Calculated properties

formula & symmetry & method & result \\
\hline
NiV₃P₄ & Pm & r2SCAN meta-GGA & bulk modulus 128 GPa \\
PdYF₅ & P1̄ & r2SCAN meta-GGA & average Y Bader charge 2.43 e; average Pd Bader charge 1.18 e; average F Bader charge -0.72 e \\